First-principles data

We ran transition-state theory on RPBE//r2SCAN+rVV10 on the reaction H2O(g) → OH* + H* (dissociative adsorption) at the two atoms of one dimer (bare Si and bare Si) on clean Si(001)-(2×1) (2.36 nm² cell) (remark: r2SCAN+rVV10 missed its lab check on barriers) and found that its log10(rate/s⁻¹) per free site from the gas at 1 Torr, 600 °C is 2.7, its log10(rate/s⁻¹) per free site from the gas at 1 Torr, 800 °C is 2.7, its log10(rate/s⁻¹) per free site from the gas at 1 Torr, 1000 °C is 2.7, its log10 k (s⁻¹) for barrier crossing from the adsorbed state, 400 °C is 10.7, its log10 k (s⁻¹) for barrier crossing from the adsorbed state, 600 °C is 11.1 and its log10 k (s⁻¹) for barrier crossing from the adsorbed state, 800 °C is 11.4.
When the etch step (*O)2Si(OH)2 + HF(g) → (*O)2SiF(OH) + H2O(g) (HF replacing OH, with a neighbouring group of the surface as the proton's relay) on α-quartz SiO$_{2}$(0001) with 9.7 geminal OH groups per nm² (1.44 nm² cell) is calculated with transition-state theory on ωB97M-V//r2SCAN+rVV10 (remark: r2SCAN+rVV10 missed its lab check on barriers; a lower path may exist), the log10(rate/s⁻¹) per free site, from the gas at 1 Torr and 25 °C is -12.2, the log10(rate/s⁻¹) per free site, from the gas at 1 Torr and 250 °C is -6.2, the log10(rate/s⁻¹) per free site, from the gas at 1 Torr and 600 °C is -3.0, the log10 k (k in s⁻¹) at 25 °C, starting from the adsorbed state is -9.1, the log10 k (k in s⁻¹) at 250 °C, starting from the adsorbed state is -0.1 and the log10 k (k in s⁻¹) at 600 °C, starting from the adsorbed state is 4.7.
When the reaction GeH4(g) → GeH3* + H* (dissociative adsorption) at the two atoms of one dimer (bare Ge and bare Ge) on clean Si$_{0.5}$Ge$_{0.5}$(001)-(2×1) at the in-plane lattice constant of Si (−2.0% strain) (2.36 nm² cell) is calculated with transition-state theory on HSE06-D3(BJ)//r2SCAN+rVV10 (remark: r2SCAN+rVV10 missed its lab check on barriers; one random arrangement of the alloy), the log10(rate/s⁻¹) per free site from the gas at 1 Torr, 400 °C is 0.9, the log10(rate/s⁻¹) per free site from the gas at 1 Torr, 600 °C is 1.4, the log10(rate/s⁻¹) per free site from the gas at 1 Torr, 800 °C is 1.9, the log10(rate/s⁻¹) per free site from the gas at 1 Torr, 1000 °C is 2.2, the log10 k (s⁻¹) for barrier crossing from the adsorbed state, 400 °C is 7.0 and the log10 k (s⁻¹) for barrier crossing from the adsorbed state, 600 °C is 8.2.
We ran transition-state theory on RPBE//r2SCAN+rVV10 on the reaction N-H* + SiHCl3 → N-SiCl3* + H2 (first ligand exchange) on β-Si3N4(0001) with 6.0 NH2 and 6.0 NH per nm² (1.50 nm² cell) (remark: r2SCAN+rVV10 missed its lab check on barriers) and found that its log10(r/s⁻¹) per free site from the gas at 1 Torr and 100 °C is -23.4, its log10(r/s⁻¹) per free site from the gas at 1 Torr and 200 °C is -18.4, its log10(r/s⁻¹) per free site from the gas at 1 Torr and 300 °C is -15.1 and its log10(r/s⁻¹) per free site from the gas at 1 Torr and 400 °C is -12.8.